r²SCAN predicts that Sc3AlAs4S16 (space group I-4) (remark: doubtful: the cell and its end members may not have kept one structure) has a mixing energy relative to ScAsS$_{4}$ and AlAsS$_{4}$ in the I$\bar{4}$ structure of 3.077 meV per atom.
HSE predicts that the Rh-Cu compound Rh$_{3}$Cu$_{7}$ (space group C2/m) (remark: doubtful: it includes the strain energy of another functional's geometry) has a ΔH$_{f}$ of 0.06 eV/atom.
r²SCAN predicts that the (0 0 1) facet of Pt-Cu-Zn compound PtCu$_{5}$Zn$_{6}$ (space group Immm) (5.7 Å film) has a density of states within about 0.2 eV of the Fermi energy of 0.367 states/eV per atom.
r²SCAN predicts that TiSe$_{2}$O$_{6}$ (space group P2$_{1}$/c) has an avg. distance from Ti to its 6 NNs of 1.954 Å.
GGA-PBEsol predicts that the (10$\bar{1}$1) facet of Ir-Rh compound Ir$_{4}$Rh (space group R$\bar{3}$m) (9.3 Å film) has an E$_{vac}$ − E$_{F}$ of 5.34 eV.
r²SCAN+D3(BJ) gives a neutral copper vacancy defect (6-fold site) in lanthanum copper oxide LaCu$_{7}$O$_{12}$ (space group Im$\bar{3}$) (40-atom cell) a density of states within about 0.4 eV of the Fermi energy of 0.400 states/eV per atom.
HSE predicts that the (1 0 0) facet of beryllium cadmium telluride BeCd$_{3}$Te$_{4}$ (space group I$\bar{4}$2m) (6.3 Å film) has a calculated band gap E$_{g}$ of 1.19 eV.
r²SCAN gives a silicon dopant on a germanium site (4-fold site) in lithium lanthanum germanide LiLaGe$_{2}$ (space group Pnma) (1 in 16) a density of states within about 0.4 eV of the Fermi energy of 0.255 states/eV per atom.
r²SCAN+SOC predicts that the (110) surface of ZrAgAl (space group Cmcm) (9.1 Å film) has an E$_{vac}$ − E$_{F}$ of 3.26 eV.
GGA-PBEsol predicts that the Ti-V-Fe compound Ti$_{2}$V$_{3}$Fe (space group R$\bar{3}$m) has a C$_{33}$ of 273.9 GPa, a C$_{44}$ of 71.79 GPa and a ν$_{H}$ of 0.345.
r²SCAN predicts that a neutral manganese vacancy defect (site 1 of 2) in rubidium manganese selenide Rb$_{2}$Mn$_{3}$Se$_{4}$ (space group Ibam) (36-atom cell) (remark: not the ground state) has a net spin magnetization integrated over the cell of 53 μ_B and a maximum site-projected spin moment of 4.462 μ_B.
GGA-PBEsol gives a neutral Sc vacancy in CeScSb (space group I4/mmm) (30-atom cell, from the pure elements) a formation energy E$_{f}$ of 0.86 eV.
r²SCAN+rVV10 predicts that a calcium dopant on a titanium site in C54 TiSi$_{2}$ (space group Fddd) (1 in 12) (remark: doubtful: it includes the strain energy of another functional's geometry) has a substitution energy of 3.67 eV.
HSE predicts that the (101) surface of Zr2N2O (space group I4/mmm) (7.5 Å film) has a calculated E$_{g}$ (direct) of 3.774 eV.
r²SCAN gives an oxygen dopant on a nitrogen site (next to 6 In) in indium gallium nitride In$_{6}$GaN$_{7}$ (space group R$\bar{3}$) (14.3% O) a lattice constant a of 8.688 Å, a unit-cell parameter c of 8.039 Å, a ⟨d$_{NN}$⟩ (dopant site, 6-fold coordination) of 2.377 Å and a per-atom volume change ΔV/V$_{0}$ of 2.770 %.
GGA-PBEsol gives the yttrium rhodium antimonide YRhSb (space group F$\bar{4}$3m) (remark: without LO-TO splitting) an ω$_{max}$(Γ) of 179 1/cm.
r²SCAN gives C substituting for Ge (site 2 of 3) in Sn3Si4Ge7 (space group R3) (1 in 14) a substitution energy of 2.07 eV.
r²SCAN+SOC predicts that the (1 0 0) facet of V-W-Mo compound V$_{7}$W$_{2}$Mo$_{2}$ (space group C2/m) (16.2 Å film) (remark: doubtful: it includes the strain energy of another functional's geometry) has a surface energy of 3.23 J m⁻².
DD-r²SCANH predicts that SrGa2S4 (space group I422) has a calculated band gap E$_{g}$ of 4.42 eV. Experimentally, SrGa2S4 (orthorhombic, Fddd) has a band gap of 4.4 eV.
GGA-PBEsol predicts that TiCuB (space group Cmcm) has a ΔH$_{f}$ of -0.65 eV/atom.
HSEsol gives the (11$\bar{2}$0) facet of ordered Ag$_{3}$In$_{0.5}$Al$_{0.5}$ (space group R$\bar{3}$) (7.6 Å film) a calculated band gap E$_{g}$ of 0.00 eV.
HLE16 predicts that Ga substituting for Zn (site 2 of 2) in CdHg4Zn3Te8 (space group Cmm2) (1 in 6) has a calculated largest energy gap near the Fermi level of 0.457 eV and a calculated ε(lowest unoccupied) − ε(highest occupied) of 0.000 eV.
HSE gives a neutral silicon vacancy defect (6-fold site) in scandium silicide Sc$_{3}$Si$_{5}$ (space group P1) (32-atom cell, Si-rich) (remark: doubtful: it includes the strain energy of another functional's geometry) a formation energy E$_{f}$ of 1.11 eV.
r²SCAN gives the iron ruthenium phosphide FeRuP$_{2}$ (space group C2) a bulk modulus B of 212 GPa.